First-principles data

Within r²SCAN, AgCa₂₃Hf₄O₃₂ (space group P2/m) is found to have a magnetic moment per atom of 0.0 μ_B/atom.
MgNd₂Ni₂ (space group P4/mbm) was studied in r²SCAN (remark: 4f moments left out), where its magnetic moment per atom equals 0.0 μ_B/atom.
Within r²SCAN, arsenopyrite-type RuSbTe is found to have a magnetic moment per atom of 0.0 μ_B/atom.
Within HSEsol, Cd2Zn2TeSe3 (space group C2) is found to have a magnetic moment per atom of 0.0 μ_B/atom.
Within HSEsol, CaF₆LuNa (space group Imm2) is found to have a magnetic moment per atom of 0.0 μ_B/atom.
AlC₄Hf₂In₂ (space group P6₃/mmc) was studied in r²SCAN, where its magnetic moment per atom equals 0.0 μ_B/atom.
Within r²SCAN, Ti3Pd12Hg (space group P4/mmm) is found to have a magnetic moment per atom of 0.0 μ_B/atom.
FeH₄KO₁₄P₄ (space group P1̄) was studied in r2SCAN+rVV10, where its magnetic moment per atom equals 0.0 μ_B/atom.
F₄₄Pa₃RuSr₈ (space group P1) was studied in r²SCAN (remark: the magnetic order is undecided), where its magnetic moment per atom equals 0.1 μ_B/atom.
Bi₁₆O₅₆Ti₁₅Zr (space group P1̄) was studied in r²SCAN, where its magnetic moment per atom equals 0.0 μ_B/atom.
Within r²SCAN, La6HfO12 (space group R-3) is found to have a magnetic moment per atom of 0.1 μ_B/atom.
Ca₄SiZn₃ (space group Pmm2) was studied in r²SCAN, where its magnetic moment per atom equals 0.0 μ_B/atom.
Within r²SCAN, Al₂Cu₂STe₃ (space group C2) is found to have a magnetic moment per atom of 0.0 μ_B/atom.
Zn2SeS (space group I-42d) was studied in r²SCAN, where its magnetic moment per atom equals 0.0 μ_B/atom.
Within r²SCAN, Ag₃ScZn₈ (space group Pm3̄m) is found to have a magnetic moment per atom of 0.0 μ_B/atom.
Ho3ONSe2 (space group C2/m) was studied in r²SCAN (remark: 4f moments left out), where its magnetic moment per atom equals 0.0 μ_B/atom.
NaPbBi2 (space group Cmm2) was studied in r²SCAN, where its magnetic moment per atom equals 0.0 μ_B/atom.
MoO₆Sc₂ (space group P321) was studied in r2SCAN+U, where its magnetic moment per atom equals 0.0 μ_B/atom.
Br₃CaRb (space group Pnma) was studied in r2SCAN+rVV10, where its magnetic moment per atom equals 0.0 μ_B/atom.
CuCd3AlTe5 (space group C2221) was studied in r2SCAN+rVV10, where its magnetic moment per atom equals 0.0 μ_B/atom.
Ni5Ir3 (space group Cmmm) was studied in r²SCAN, where its magnetic moment per atom equals 0.3 μ_B/atom.
Within r2SCAN+rVV10, BiHfNi (space group F4̄3m) is found to have a magnetic moment per atom of 0.0 μ_B/atom.
Within r2SCAN+rVV10, Hg₃Rb₂Se₄ (space group Ibam) is found to have a magnetic moment per atom of 0.0 μ_B/atom.
Within r2SCAN+rVV10, GeSe₃₆W₁₇ (space group P6̄m2) (remark: the magnetic order is undecided) is found to have a magnetic moment per atom of 0.0 μ_B/atom.